Si-I, substitutional S impurity neighboring a substitutional Te impurity (S$_\text{Si}$–Te$_\text{Si}$), charge +1, spin 1/2, about Cs symmetry, nucleus: Te with 3 Si at 2.56 to 2.57 Å, part of the defect, 4.04 Å from the atom with the most spin by HSE06 (remark: probably depends on the cell's size; sensitive to the k-mesh; the isotropic part lacks core polarization; in a test radical the isotropic part was over 25% off the all-electron value) => smallest-magnitude principal value of the ¹²⁵Te hyperfine tensor -720 MHz, ¹²⁵Te hyperfine tensor eigenvalue middle in magnitude -722 MHz, ¹²⁵Te A$_{zz}$ (principal hyperfine value of largest magnitude) -741 MHz